First-principles data

Q: What does r²SCAN+rVV10 give for the (110) surface of thortveitite-type Cd2As2O7 [C2/m] (5.5 Å film) (remark: doubtful: it includes the strain energy of another functional's geometry)?
A: The γ_surf is 0.81 J/m2.

Task: estimate the PET-OMat-S+D3(BJ) (machine-learned potential) result for the (110) surface of HgTe [F-43m] (9.2 Å film).
Answer: γ_surf 0.25 J/m2

Task: estimate the SevenNet-l3i5 (machine-learned potential) result for a (001)-oriented surface of NaCl-type barium monoxide (8.2 Å slab).
Answer: γ_surf 0.34 J/m2

Task: estimate the DFT-PBEsol result for a (001)-oriented surface of orthorhombic iron ditelluride (3.8 Å slab) (remark: doubtful).
Answer: γ_surf 1.01 J/m2

Task: estimate the DFT-PBEsol result for a (010)-oriented surface of orthorhombic Ti2CrN3 [#71] (8.3 Å slab).
Answer: γ_surf 1.32 J/m2

Q: What does DFT-PBEsol give for a (10-10)-oriented surface of trigonal ScAl2N3 [#164] (9.1 Å slab) (remark: doubtful: it includes the strain energy of another functional's geometry)?
A: The γ_surf is 1.33 J/m2.

Task: estimate the PET-OMat-S (machine-learned potential) result for a (001)-oriented surface of monoclinic CaAgZn [#12] (5.3 Å slab).
Answer: γ_surf 0.54 J/m2

Q: What does MACE-MPA-0 (machine-learned potential) give for a (010)-oriented surface of monoclinic Ag2Ni3Sn2 [#8] (6.0 Å slab)?
A: The γ_surf is 0.93 J/m2.

Task: estimate the MACE-MPA-0 (machine-learned potential) result for the (111) surface of Co3Cu [Pm-3m] (4.1 Å film).
Answer: γ_surf 1.87 J/m2

Task: estimate the DFT-PBEsol result for a (100)-oriented surface of tetragonal ordered Mg0.2Cd0.8Se0.4Te0.6 [#119] (4.5 Å slab).
Answer: γ_surf 0.28 J/m2

Q: What does PET-OMAD-S (machine-learned potential) give for the (110) surface of MoCu2Al [P4/mmm] (5.9 Å film)?
A: The γ_surf is 1.91 J/m2.

Task: estimate the DFT-PBEsol result for a (001)-oriented surface of orthorhombic Sc2AlAs3 [#71] (11.5 Å slab) (remark: doubtful: it includes the strain energy of another functional's geometry).
Answer: γ_surf 1.21 J/m2

Q: What does DFT-PBE give for the (110) surface of AlBAs2 [C2/m] (3.5 Å film)?
A: The γ_surf is 0.68 J/m2.

Task: estimate the MACE-MPA-0 (machine-learned potential) result for a (110)-oriented surface of tetragonal MnFePtNi [#99] (9.5 Å slab).
Answer: γ_surf 1.94 J/m2

Task: estimate the DFT-PBE result for a (10-10)-oriented surface of NiAs-type chromium antimonide [#194] (3.5 Å slab).
Answer: γ_surf 0.90 J/m2

Q: What does SevenNet-0 (machine-learned potential) give for a (010)-oriented surface of orthorhombic CoNiAs2 [#58] (12.5 Å slab)?
A: The γ_surf is 0.72 J/m2.

Task: estimate the PET-MAD-S 1.6 (machine-learned potential) result for a (11-20)-oriented surface of rhombohedral barium carbonate (BaCO3) [#160] (8.1 Å slab).
Answer: γ_surf 0.56 J/m2

Task: estimate the DFT-PBE result for a (110)-oriented surface of c-boron arsenide (11.8 Å slab) (remark: doubtful: it includes the strain energy of another functional's geometry).
Answer: γ_surf 1.48 J/m2

Q: What does DFT-PBE give for a (100)-oriented surface of orthorhombic ordered GaAs0.8Sb0.2 [#44] (8.2 Å slab) (remark: doubtful: it includes the strain energy of another functional's geometry)?
A: The γ_surf is 0.52 J/m2.

Q: What does WC give for a (100)-oriented surface of orthorhombic PtPdGeSi [#31] (5.4 Å slab)?
A: The γ_surf is 1.57 J/m2.

Task: estimate the DFT-PBE result for a (110)-oriented surface of monoclinic VWSi4 [#12] (11.9 Å slab).
Answer: γ_surf 2.20 J/m2

Task: estimate the DFT (r2SCAN) result for a (0001)-oriented surface of β-tin(IV) nitride (6.9 Å slab) (remark: doubtful: it includes the strain energy of another functional's geometry).
Answer: γ_surf 1.54 J/m2

Q: What does PET-OMat-S (machine-learned potential) give for a (110)-oriented surface of tetragonal RuNiAl2 [#123] (4.2 Å slab)?
A: The γ_surf is 1.96 J/m2.

Task: estimate the optB88-vdW result for a (010)-oriented surface of orthorhombic TiTaAl4 [#38] (7.7 Å slab) (remark: doubtful: it includes the strain energy of another functional's geometry).
Answer: γ_surf 1.79 J/m2